We ran B2GP-PLYP-D3(BJ)//ωB97X-D3(BJ) on the gas-phase dissociation SiH3(NHMe) → SiH2(NHMe) + H (remark: not checked against measurements) and found that its bond dissociation energy at 0 K is 3.73 eV.
We ran rev-vdW-DF2 on the reaction 4 CoAl(s) + Co(iPr-dad)2(g) → 4 AlN(s) + 5 Co(s) + 8 C(s) + 8 CH4(g) (iPr-dad: 1,4-diisopropyl-1,4-diazabutadiene) (remark: this method missed its lab check, putting depositions too far uphill) and found that its electronic reaction energy is -12.35 eV, its reaction free energy with each gas at 1 bar (200 °C) is -17.13 eV, its reaction free energy with each gas at 1 bar (300 °C) is -17.98 eV and its reaction free energy with each gas at 1 bar (400 °C) is -18.80 eV.
When Sb at the Hf position in hafnon (HfSiO4) (in its lowest form at each charge) is calculated with HSE (remark: not checked against measurements), the lowest principal value of the elastic dipole (positive if it expands the crystal) (charge -1, Fermi level at the valence band top) is 16.1 eV, the middle principal value of the elastic dipole (positive if it expands the crystal) (charge -1, Fermi level at the valence band top) is 16.1 eV and the highest principal value of the elastic dipole (positive if it expands the crystal) (charge -1, Fermi level at the valence band top) is 17.6 eV.
When the gas-phase silylation TaF5 + Si2H6 → Ta(SiH3)F4 + SiH3F is calculated with transition-state theory with Eckart tunneling on PBE0-D3(BJ)//ωB97X-D3(BJ) (remark: not checked against measurements), the log10 of the rate constant in cm³ molecule⁻¹ s⁻¹ (100 °C, high-pressure limit) is -29.1, the log10 of the rate constant in cm³ molecule⁻¹ s⁻¹ (200 °C, high-pressure limit) is -26.0, the log10 of the rate constant in cm³ molecule⁻¹ s⁻¹ (300 °C, high-pressure limit) is -24.0 and the log10 of the rate constant in cm³ molecule⁻¹ s⁻¹ (400 °C, high-pressure limit) is -22.5.
We ran rev-vdW-DF2//r²SCAN+rVV10 on the reaction O-Zr(C5H5)(NMe2)2* + O3 → O-Zr(NMe2)2(C5H5O3)* (oxidant's insertion; following O-H* + ZrCp(NMe2)3 → O-Zr(C5H5)(NMe2)2* + HNMe2; the grafted Zr is bonded to two O of the surface) on hydroxylated m-ZrO2(-111) (4.5 bridging OH nm⁻²) (1.33 nm² cell) (remark: not checked against measurements; a higher saddle may lie on the way; an electron probably moves on adsorption; one determinant describes ozone poorly; the surface has already gained unpaired spins) and found that its activation barrier (from the adsorbed state) is 1.10 eV.
When the gas-phase dissociative ionization e⁻ + RhCp(C4H6) → RhCp⁺ + 1,3-C4H6 + 2 e⁻ (ligand: butadiene) is calculated with r²SCAN-D4//ωB97X-D3(BJ) (remark: not checked against measurements), the thermochemical threshold energy at 0 K is 10.01 eV.
We ran HSE06 + Boltzmann transport with a constant mean free path on tetragonal nickel palladium germanide (NiPdGe) in #129 (r2SCAN structure) (remark: the same calculation in r2SCAN missed its lab check; the mean Hall coefficient's sign depends on the scattering that is assumed) and found that its apparent carrier density from the size of the mean Hall coefficient at 295 K is 1.06 ×10²² cm⁻³ and its Hall mobility at 295 K per nm of mean free path is 2.26 cm²/(V s).
We ran HISS on Hg on a lattice site in cubic diamond (C) (net spin 2 μB at charge 0 and 1 μB at charge -1) (remark: the spin is unsure; such values missed their lab check) and found that its emission width at 0 K (electron capture at charge 0) is 0.17 eV and its emission width at 0 K (hole capture at charge -1) is 0.17 eV.
We ran rev-vdW-DF2 on the reaction SiN(CH3)2* → N(CH3)2* + Si* on Si-terminated CoSi2(111) (remark: the saddle has no imaginary mode on a rigid slab) and found that its N-Si distance in the transition state (breaking bond) is 3.06 Å, its net Bader charge on the adsorbate in the transition state is -0.44 e and its zero-point correction to the forward barrier is -0.04 eV.
When P at the N position neighboring Ca at the Ga position in wurtzite GaN in #186 (charge +1, C1 symmetry, local vibrational mode: the 3rd highest of 3, in a phonon gap) is calculated with PBEsol at r²SCAN's lattice (remark: its lab check passed, but had no case like this), the harmonic wavenumber is 430 cm-1.
When a C atom (bonded to H and 2 C, and to Ni of the surface) of intact adsorbed hexafluoroacetylacetone (enol) on bare NiSi(010), in the setting Pnma, whose b is the shortest axis (coverage 0.89 per nm²) is calculated with r²SCAN+rVV10 (remark: the thin slab distorts; the surface is metastable, as it has a lower form), the bond length C-H is 1.09 Å, the shortest bond length C-C is 1.41 Å, the longest bond length C-C is 1.50 Å, the bond length C-Ni (to the surface) is 2.09 Å and the height above the adsorbate-free surface's top heavy atom is 1.9 Å.
When the twin lamella three spacings thick on (111) in GaP in F-43m (both faces together, repeated every 57 Å) is calculated with HSE06 on r²SCAN geometries (remark: not checked against measurements; a shift away from the gap comes only from the repetition), the theoretical band gap narrowing is 0.016 eV, the valence band edge relative to the perfect crystal's is 0.017 eV and the conduction band edge relative to the perfect crystal's is 0.001 eV.
We ran PBEsol on HSE06 geometries on the model's 23 O atoms bonded to two Si in the amorphous SiO2 on the channel's upper face in a stack of HfO2/SiO2 on Si(001) (model 2) (remark: atoms' shifts narrowly missed their lab check; one small model of the interface) and found that its mean initial-state O 1s binding-energy shift (relative to the mean line inside the amorphous SiO2 on the channel's upper face) is -0.04 eV, its lowest initial-state O 1s binding-energy shift (relative to the mean line inside the amorphous SiO2 on the channel's upper face) is -0.39 eV and its highest initial-state O 1s binding-energy shift (relative to the mean line inside the amorphous SiO2 on the channel's upper face) is 0.30 eV.
When CH3CH(CH3)O* → CH3C(CH3)O* + H* on Ru(0001) is calculated with optB88-vdW//rev-vdW-DF2 (remark: the same calculation in rev-vdW-DF2 missed its lab check), the activation barrier from the adsorbed reactant is 0.86 eV.
When Si–N bond scission by N(CH3)4⁺/OH⁻ in water for the Si(OH)3-NH2 cluster model of silicon nitride (3 further explicit waters, etchant at 1 mol/L, its parts already together, associative path) is calculated with ωB97M-V/SMD//B3LYP-D4 (remark: this method missed its lab check), the Gibbs energy of the reactant complex relative to the separated reactants (25 °C) is -11.8 kJ/mol, the Gibbs energy of the first transition state relative to the separated reactants (Si-O forms, 25 °C) is 37.2 kJ/mol, the Gibbs energy of the first intermediate relative to the separated reactants (adduct, 25 °C) is 16.7 kJ/mol, the Gibbs energy of the second transition state relative to the separated reactants (H transfer, 25 °C) is 24.5 kJ/mol, the Gibbs energy of the second intermediate relative to the separated reactants (adduct, 25 °C) is -0.7 kJ/mol and the Gibbs energy of the third intermediate relative to the separated reactants (adduct, 25 °C) is -9.3 kJ/mol.
When Ta on a lattice site in diamond cubic Si (charge -1, 2 unpaired electrons, no free-carrier scattering, 1e20 defects/cm³) is calculated with HSE06 (partly with r²SCAN force constants) + T-matrix and Boltzmann transport (remark: the same calculation in r2SCAN missed its lab check on dopants that give free carriers; leaves out scattering by the defect's spin or reorientation; from a small supercell, whose images affect the defect strongly), the lattice thermal conductivity at 300 K (with only the defect's mass change) is 63.7 W/(m K) and the lattice thermal conductivity at 300 K (with only the defect's force-constant change) is 96.5 W/(m K).
We ran r²SCAN + Boltzmann transport with a constant mean free path on covellite CuS in #194 (r2SCAN structure) (remark: this method missed its lab check; so anisotropic that a polycrystal's value can lie far from the mean) and found that its ordinary weak-field Hall coefficient at 295 K (negative if electron-like) (field along a) is 3.91 ×10⁻¹⁰ m³/C, its ordinary weak-field Hall coefficient at 295 K (negative if electron-like) (field along c) is 6.53 ×10⁻¹⁰ m³/C and its ordinary weak-field Hall coefficient at 295 K (negative if electron-like) (averaged over directions) is 4.78 ×10⁻¹⁰ m³/C.
We ran r²SCAN+rVV10 on wurtzite Al0.67Sc0.33N with La on 16.7% of the cation sites ((0001) film at -3% biaxial strain, one quasi-random Al24Sc16La8N48 cell) and found that its mean Born effective charge of Al (perpendicular to c) is 2.68 e, its mean Born effective charge of Al (along c) is 2.72 e, its mean Born effective charge of Sc (perpendicular to c) is 3.12 e, its mean Born effective charge of Sc (along c) is 3.31 e, its mean Born effective charge of La (perpendicular to c) is 3.91 e and its mean Born effective charge of La (along c) is 3.98 e.
We ran ωB97M-V//ωB97X-D3(BJ) on the electron-induced heterolytic cleavage IrBr4 → IrBr3⁺ + Br⁻ in the gas phase (remark: not checked against measurements; a ground state's spin is unsure) and found that its thermochemical threshold energy at 0 K is 7.72 eV.
We ran ωB97M-V without VV10//ωB97X-D3(BJ) on gaseous SiCl2Br2 (name: dibromodichlorosilane) and found that its dipole moment is 0.14 D and its mean static electronic polarizability is 13.7 Å³.
We ran r²SCAN on a Si dangling bond (backed by one Ge, one O and one Si) near the interface of HfO2/SiO2 on Si0.75Ge0.25(001) strained to Si (0.6 Å into the Si0.75Ge0.25 from interface 1, the upper (001) face of Si0.75Ge0.25 against SiO2, total charge 0, reaction: Si-H → bare Si + H on a nearby anion) (remark: one path at one site in one model; the products have a lower arrangement; the same calculation in HSE06 missed its lab check) and found that its reverse barrier is 0.17 eV and its reaction energy (final less initial state) is 3.19 eV.
When the gas-phase reaction TiHI3 → TiI2 + HI is calculated with transition-state theory on ωB97M(2)//PBE0-D3(BJ) (remark: not checked against measurements; the functionals disagree widely; the products need a change of spin), the log10 of the high-pressure rate constant in s⁻¹ (200 °C) is -9.5, the log10 of the high-pressure rate constant in s⁻¹ (300 °C) is -5.3 and the log10 of the high-pressure rate constant in s⁻¹ (400 °C) is -2.4.
We ran HSE06 on r²SCAN+rVV10 geometries on the tetragonal polymorph of HfO2 (P42/nmc) with tin replacing 25% of the host cations (stress-free, one quasi-random Hf24Sn8O64 cell) (remark: not checked against measurements; the tetragonal cell is distorted, and is tetragonal only on average) and found that its highest filled level relative to the polar Pca21 phase's (aligned at the anions) is -0.04 eV and its lowest empty level relative to the polar Pca21 phase's (aligned at the anions) is 0.26 eV.
When trigonal strontium gallium hydride (SrGa2H2) in #164 (r2SCAN structure) is calculated with GGA-PBEsol, the product ρλ of resistivity and mean free path (constant mean free path, along a) is 105 ×10⁻¹⁶ Ω m², the product ρλ of resistivity and mean free path (constant mean free path, along c) is 126 ×10⁻¹⁶ Ω m² and the product ρλ of resistivity and mean free path (constant mean free path, from the conductivity's mean over directions) is 112 ×10⁻¹⁶ Ω m².